At the r2SCAN level, TiAu4Al (Cmmm) shows a number of 3d electrons per titanium atom in filled states of 2.9, a band center ε_3d − EF of occupied Ti states of -2.61 eV, a number of 5d electrons per gold atom in filled states of 9.6, a band center ε_5d − EF of occupied Au states of -5.55 eV, a number of 3p electrons per aluminum atom in filled states of 2.6 and a band center ε_3p − EF of occupied Al states of -4.76 eV.
At the r2SCAN level, Rh3PdSn2 (Pmc21) shows a number of 5p electrons per tin atom in filled states of 2.5 and a band center ε_5p − EF of occupied Sn states of -4.14 eV.